Computed values

[r2SCAN on HSE06 geometries] β-Si3N4, P_Si-C_Si associate, charge 0, spin 1/2, about C1 symmetry, nucleus: C with 3 N at 1.44 to 1.46 Å, part of the defect and with the most spin (remark: in a test radical the isotropic part was over 25% off the all-electron value): isotropic ¹³C hyperfine coupling a = 229 MHz, axial ¹³C hyperfine coupling b (A∥ = a + 2b) = 82.8 MHz
[r2SCAN meta-GGA] low-density amorphous InGaZnO4 (5.24 g/cm³), Zn atom (with a share of the trapped electrons; neighbours O at 2.00, 2.07 and 2.14 Å; nearest metal Ga at 2.55 Å; 1.75 Å from the defect) at an O vacancy (charge 0; the missing O was bonded to 1 Ga and 2 Zn; nearest metals Ga at 1.6 Å, Zn at 1.7 Å, Zn at 2.1 Å, Zn at 2.9 Å and Ga at 3.0 Å) (remark: such values missed their lab check; a learned potential made the glass; includes a lasting rearrangement of the glass): quadrupole coupling C_Q of ⁶⁷Zn = 19.8 MHz, field-gradient asymmetry η = 0.70
[RPBE on r2SCAN geometries] Re [P63/mmc], Si impurity (remark: the same calculation in r2SCAN missed its lab check on differences between solutes): equilibrium activation energy of diffusion by vacancies, from its most stable site = 4.29 eV
[transition-state theory on r2SCAN+rVV10] Cu2O(100) with 5.6 bridging OH per nm² (a model of copper's native oxide), tetrakis(ethylmethylamido)hafnium adsorbed, 1.43 nm² cell, gas at 10 Pa (remark: not checked against measurements): log10 of the equilibrium fractional coverage by the intact molecule, ignoring reactions (250 °C) = -3.9
[DFT (PBEsol)] Ir [Fm-3m], Ir-site Zn impurity at the edge dislocation (b = 1/2⟨110⟩), b = 1/2⟨110⟩, line direction ⟨112⟩, slip plane (111), defect spacing of 9.4 Å along the line: distance from Zn to its nearest atom (in the bulk) = 2.71 Å, Löwdin charge of Zn (in the bulk) = 1.04 e
[ωB97X-D3(BJ)] reactant complex of the gas-phase reaction CH3C(O)OH + Si(NH2)4 → NH3 + Si(NH2)3(OC(O)(CH3)), singlet; second reactant: a molecular model of an amino group; surface modeled: silicon nitride: H-O distance (bond that the reaction breaks) = 1.01 Å, H-O Mayer bond order (bond that the reaction breaks) = 0.86, Si-N distance (bond that the reaction breaks) = 1.76 Å, Si-N Mayer bond order (bond that the reaction breaks) = 1.02, H-N distance (bond that the reaction forms) = 1.74 Å, H-N Mayer bond order (bond that the reaction forms) = 0.16
[HSE06-D3(BJ)//r2SCAN+rVV10] adsorbate-free, TiO2-terminated (001) slab of tetragonal SrTiO3, etch step *OH + *OH → *O + H2O(g) (H2O forming from OH and a neighbouring OH; once the site has reacted with 2 HBr), 1.21 nm² surface cell (remark: not checked against measurements; a better way to the gas may need less; the initial surface may have a lower form): overall barrier (largest rise from any state to a later one, desorption included) = 2.06 eV
[r2SCAN on r2SCAN+rVV10 geometries] H-covered Si(100)-p(2×1) with all dimers doubly occupied (one H per dimer Si), C atom (in CH3Zn; bonded to 3 H and Zn) of reacted ZnMe2 (split into CH3Zn (on Si) and CH3 (on Si)), surface coverage 0.85 nm⁻² (remark: other products may be lower; a charge-transfer final state, so the main line may lie higher): Bader charge of C (with the core hole, counting its charge) = -1.21 e, adsorbate's gain of Bader electrons with the core hole (which overstates the charge transfer) = 0.45
[r2SCAN with HSE06 band edges] ordered Ga0.125Al0.875N [Cm], Si_i, atomically ordered alloy (remark: a lower state may be missing; an unsure finite-size correction; the host's gap may be too narrow): transition level above valence band (+4/+2) = 2.24 eV, transition level below conduction band (+4/+2) = 2.99 eV, transition level above valence band (+2/0) = 3.44 eV, transition level below conduction band (+2/0) = 1.79 eV
[B2GP-PLYP-D3(BJ)//ωB97X-D3(BJ)] gas-phase dissociation AlMe2(GeH3) → AlMe2 + GeH3 (remark: not checked against measurements): bond dissociation energy at 0 K = 3.00 eV
[ωB97M-V//ωB97X-D3(BJ)] the gas-phase dissociation GaCl2(NMe3)⁺ → GaCl2 + NMe3⁺ (remark: not checked against measurements): dissociation energy at 0 K = 2.63 eV
[scalar-relativistic MP2] free pair of neutral niobium and mercury atoms, lowest potential curve found, separated-atom asymptote set to zero (remark: not checked against measurements): interaction energy (1.4 Å apart) = 49.36 eV, interaction energy (1.5 Å apart) = 33.13 eV, interaction energy (1.6 Å apart) = 22.24 eV, interaction energy (1.8 Å apart) = 9.879 eV, interaction energy (2 Å apart) = 4.093 eV, interaction energy (2.2 Å apart) = 1.409 eV
[harmonic transition-state theory on RPBE//rev-vdW-DF2] dissociation of adsorbed SiHCl3 into adsorbed SiHCl2 and Cl on Mo(321) (remark: it probably has a faster way to split; the saddle is mainly another motion than the bond's breaking; further bonds break past the saddle): log10 of the forward rate constant in s⁻¹ (200 °C) = 7.9, log10 of the forward rate constant in s⁻¹ (300 °C) = 8.7, log10 of the forward rate constant in s⁻¹ (400 °C) = 9.3, log10 of the backward rate constant in s⁻¹ (300 °C, per site at unit coverages) = -19.7, log10 of the reaction probability per collision from the gas (300 °C) = -8.2
[ωB97M-V/SMD//B3LYP-D4 with 12 explicit outer waters] aqueous [MoOF3(OH)2]²⁻, octahedral, doublet: total intrinsic atomic orbital charge on the outer waters = -0.41 e
[PBEsol + Boltzmann transport with a constant relaxation time] hcp Cd, r²SCAN geometry (remark: the same calculation in r2SCAN missed its lab check on Hall coefficients for a constant mean free path; the mean Hall coefficient's sign depends on the scattering that is assumed): ordinary weak-field Hall coefficient at 295 K (negative if electron-like) (field along a) = -0.822 ×10⁻¹⁰ m³/C, ordinary weak-field Hall coefficient at 295 K (negative if electron-like) (field along c) = 1.05 ×10⁻¹⁰ m³/C, ordinary weak-field Hall coefficient at 295 K (negative if electron-like) (averaged over directions) = -0.198 ×10⁻¹⁰ m³/C
[r2SCAN on HSE06 geometries] Si2N2O [Cmc21], Al_Si, charge 0, spin 1/2, about C1 symmetry, nucleus: O with 2 Si at 1.61 to 1.64 Å, 2.72 Å from the atom with the most spin: quadrupole coupling eQVzz/h of ¹⁷O = -5.07 MHz, net spin on the atom (in its Voronoi cell) = 0.030 electrons